Calculated properties

AgCs<sub>4</sub>LiO<sub>8</sub>V<sub>2</sub> (Cm) by PBEsol -> ΔE<sub>mix</sub> vs. Cmc21 Cs<sub>2</sub>LiVO<sub>4</sub> and Cmc21 Cs<sub>2</sub>AgVO<sub>4</sub> 4.352 meV per atom